Computed values

Calculations on rhombohedral ordered Mg0.5Hg0.5S0.75Se0.25 (R3m, No. 160) with MACE-MPA-0 (machine-learned potential) yield an elastic stiffness constant C44 of 13.72 GPa, a Poisson's ratio (Voigt–Reuss–Hill average) of 0.351, a longitudinal sound velocity v_l (polycrystalline) of 3.807 km/s, a transverse elastic wave velocity in the polycrystal of 1.822 km/s and a Debye characteristic temperature from elastic data of 205.6 K. Calculations on tetragonal Mn2CoPd (P4/mmm, No. 123) with PET-OMat-S (machine-learned potential) yield an elastic stiffness constant C44 of 94.07 GPa. With MACE-MPA-0 (machine-learned potential), we obtain for tetragonal TiYAl2O6 (P4/mmm, No. 123) an elastic stiffness constant C44 of 75.59 GPa, a Poisson's ratio (Voigt–Reuss–Hill average) of 0.281, a longitudinal sound velocity v_l (polycrystalline) of 8.517 km/s, a transverse elastic wave velocity in the polycrystal of 4.699 km/s and a Debye characteristic temperature from elastic data of 725.2 K. Calculations on tetragonal LuVHg (I4mm, No. 107) with PET-OMat-S (machine-learned potential) (remark: not the ground state) yield an elastic stiffness constant C44 of 35.08 GPa, a Poisson's ratio (Voigt–Reuss–Hill average) of 0.352, a longitudinal sound velocity v_l (polycrystalline) of 3.088 km/s, a transverse elastic wave velocity in the polycrystal of 1.477 km/s and a Debye characteristic temperature from elastic data of 178.0 K. Calculations on rhombohedral SnPb4CGe4 (R3m, No. 160) with PET-OMAD-S (machine-learned potential) yield an elastic stiffness constant C44 of 15.60 GPa, a Poisson's ratio (Voigt–Reuss–Hill average) of 0.328, a longitudinal sound velocity v_l (polycrystalline) of 3.103 km/s, a transverse elastic wave velocity in the polycrystal of 1.571 km/s and a Debye characteristic temperature from elastic data of 172.1 K. With PET-MAD-S 1.6 (machine-learned potential), we obtain for tetragonal CsGaF4 (I-4m2, No. 119) an elastic stiffness constant C44 of 10.99 GPa, a Poisson's ratio (Voigt–Reuss–Hill average) of 0.313, a longitudinal sound velocity v_l (polycrystalline) of 2.808 km/s, a transverse elastic wave velocity in the polycrystal of 1.466 km/s and a Debye characteristic temperature from elastic data of 180.6 K. Calculations on tetragonal NiS (P42/mmc, No. 131) with PET-OMat-S (machine-learned potential) yield an elastic stiffness constant C44 of 11.27 GPa, a Poisson's ratio (Voigt–Reuss–Hill average) of 0.402, a longitudinal sound velocity v_l (polycrystalline) of 5.426 km/s, a transverse elastic wave velocity in the polycrystal of 2.200 km/s and a Debye characteristic temperature from elastic data of 295.4 K. In the lab, NiS (phase not stated) shows a Debye temperature of 287 K (calorimetric, from heat capacity near 40 K, apparently counted per formula unit rather than per atom). Calculations on trigonal ordered Hf1.5Zr0.5NbN3 (P-3m1, No. 164) with MACE-MPA-0 (machine-learned potential) yield an elastic stiffness constant C44 of 153.1 GPa, a Poisson's ratio (Voigt–Reuss–Hill average) of 0.315, a longitudinal sound velocity v_l (polycrystalline) of 6.343 km/s, a transverse elastic wave velocity in the polycrystal of 3.297 km/s and a Debye characteristic temperature from elastic data of 485.9 K.